Task: estimate the r²SCAN+rVV10 result for the (100) surface of TiAl (space group P4/nmm) (5.6 Å film) (remark: doubtful: it includes the strain energy of another functional's geometry).
Answer: surface energy per unit area 1.80 J m⁻²

Task: estimate the PBE0@PBE result for a sheet of SnZnSe2 (space group R3m) (2 layers).
Answer: calculated direct gap E<sub>g</sub>,dir 2.029 eV

Q: What does PBE give for SrPbTiSnO<sub>6</sub> (space group F-43m, #216)?
A: The crystallographic density D<sub>x</sub> is 7.031 g cm⁻³, the mean distance to the closest neighbouring atom is 2.157 Å, the a-axis lattice constant is 8.075 Å, the avg. distance from Pb to its 12 NNs is 2.855 Å and the avg. distance from Sr to its 12 NNs is 2.855 Å.

Task: estimate the r2SCAN result for tetragonal scheelite BiVO<sub>4</sub>(001) (d<sub>slab</sub> = 5.8 Å).
Answer: calculated band gap 2.94 eV

Q: What does WC give for C15 YIr<sub>2</sub>?
A: The N(E) within ~0.4 eV of E<sub>F</sub> is 0.774 states/eV per atom.

Q: What does PET-OMAD-S (machine-learned potential) give for L12 PtCu<sub>3</sub>(111) (d<sub>slab</sub> = 10.8 Å)?
A: The surface energy per unit area is 1.63 J m⁻².

Task: estimate the PW91 result for Na<sub>4</sub>PdPtAs<sub>4</sub>(100) (space group C2/m, #12) (d<sub>slab</sub> = 13.6 Å).
Answer: N(E) within ~0.2 eV of E<sub>F</sub> 0.121 states/eV per atom

Task: estimate the LDA result for MoP<sub>4</sub>(001) (space group C2/c, #15) (d<sub>slab</sub> = 11.0 Å).
Answer: workfunction 5.28 eV

Task: estimate the MEAM (force field) result for a neutral Ni vacancy in Ni (space group Fm-3m) (27-atom cell, from the pure elements).
Answer: E<sub>f</sub> 1.51 eV
When Ni (Fm-3m) is measured, the vacancy formation energy is 1.73 eV (monovacancy, trapping model analysis, positron annihilation).

Q: What does r²SCAN+D4 give for Si<sub>Al</sub> (site 1 of 2) in In<sub>5</sub>Al<sub>2</sub>P<sub>7</sub> (space group Cm, #8) (1 of 6 replaced) (remark: doubtful)?
A: The total spin moment m<sub>s</sub> of the cell is 0.375 Bohr magnetons and the maximum local spin moment is 0.054 Bohr magnetons.

Q: What does PBE give for ordered Si<sub>1.5</sub>Ge<sub>0.5</sub>C(100) (space group Imm2, #44) (d<sub>slab</sub> = 6.4 Å)?
A: The VBM depth below vacuum is 5.04 eV.

Q: What does r2SCAN give for ullmannite-type PdSbSe?
A: The N(E) within ~0.4 eV of E<sub>F</sub> is 0.378 states/eV per atom.